Q: What does r2SCAN+rVV10 give for TlHg2Ca4KC16 [P-3m1, No. 164]?
A: The net spin moment is 0.00 μB per atom.

Q: What does PBEsol give for MgHfAs2 [R-3m]?
A: The net spin moment is 0.00 μB per atom.

Q: What does r2SCAN give for Sc5C2O3 [C2/m]?
A: The net spin moment is 0.00 μB per atom.

Q: What does r2SCAN give for Mg3Lu2O6 [R3m, No. 160]?
A: The net spin moment is 0.00 μB per atom.